the reaction CH2CHCC* → CHCHCC* + H* on Cu(111)
functional: harmonic transition-state theory on optB88-vdW//rev-vdW-DF2
remark: the same calculation in rev-vdW-DF2 missed its lab check on barriers
log10 of the rate constant of the forward reaction in s⁻¹ at 200 °C: -1.2
log10 of the rate constant of the forward reaction in s⁻¹ at 300 °C: 1.1
log10 of the rate constant of the forward reaction in s⁻¹ at 400 °C: 2.7
log10(k_rev/s⁻¹) at 300 °C, per site at unit coverages: 7.1

reaction BH3* + F* → BH2* + HF* on Mo(110) precovered with 7.1 F per nm², A = 1.12 nm²
functional: harmonic transition-state theory on rev-vdW-DF2
remark: this method missed its lab check on clean surfaces' barriers; the layer rearranges into a higher form than its reference, and a lower one may exist
log10 of the forward rate constant in site⁻¹ s⁻¹ at 200 °C and unit coverages: -0.6
log10 of the forward rate constant in site⁻¹ s⁻¹ at 300 °C and unit coverages: 2.0
log10 of the forward rate constant in site⁻¹ s⁻¹ at 400 °C and unit coverages: 3.8